ordered Ga0.4Al0.6P0.6As0.4 (Imm2) / SCAN (remark: doubtful: it includes the strain energy of another functional's geometry) / formation energy: -0.6 eV per atom
HfSeH2 (Pmn21) / r²SCAN+SOC / formation energy: -0.9 eV per atom
WMoAl10 (P312) / r²SCAN+rVV10 / formation energy: -0.2 eV per atom
ordered HgS0.6Te0.4 (I-4m2) / LDA / formation energy: -0.2 eV per atom
ordered Rb0.5Na0.5Mg0.75Zn0.25As (Fmm2) / vdW-DF2 / formation energy: -0.6 eV per atom
MoGa3 (Pm-3m) / HSE06 / formation energy: 0.1 eV per atom
MgWSe4 (C2/c) / rVV10 / formation energy: -0.4 eV per atom
ordered ZnS0.4Te0.6 (Imm2) / r2SCAN / formation energy: -0.7 eV per atom
SnCl3 (R-3) / PET-OMAD-S+D3(BJ) (machine-learned potential) / formation energy: -1.0 eV per atom
MgSnO3 (R3c) / LDA (remark: doubtful: it includes the strain energy of another functional's geometry) / formation energy: -2.4 eV per atom
GeSn2S3Se3 (R3) / rVV10 / formation energy: -0.3 eV per atom
KTlO (R-3m) / MACE-MPA-0+D3(BJ) (machine-learned potential) / formation energy: -0.9 eV per atom
CeSnO4 (P4/mmm), 1 + 1 superlattice / LDA / formation energy: -2.7 eV per atom
ordered RhCd0.5Hg1.5 (Cmmm) / r2SCAN / formation energy: 0.1 eV per atom
PtAl3 (Cmcm) / HSE06 (remark: doubtful: it includes the strain energy of another functional's geometry) / formation energy: -0.6 eV per atom
ZrTiCu (I4mm) / HSE06 / formation energy: -0.1 eV per atom
Ca3STe2 (P-3m1) / r2SCAN / formation energy: -2.1 eV per atom
VTi2SiC4 (P3m1) / LDA (remark: doubtful: it includes the strain energy of another functional's geometry) / formation energy: 0.0 eV per atom
Be3Zn2S5 (R3m) / PET-OMat-S (machine-learned potential) / formation energy: -0.9 eV per atom
Li3VS2Se2 (Cmm2) / r²SCAN+D3(BJ)-ATM / formation energy: -1.2 eV per atom
AuInS2 (Pmn21) / r²SCAN+D3(BJ)-ATM / formation energy: -0.4 eV per atom
elpasolite K2NaInF6 / HSE06 / formation energy: -2.8 eV per atom
CaScPt2Zn (I-4m2) / PBEsol / formation energy: -0.9 eV per atom
LiYS2 (P-3m1) / HSE06 / formation energy: -2.0 eV per atom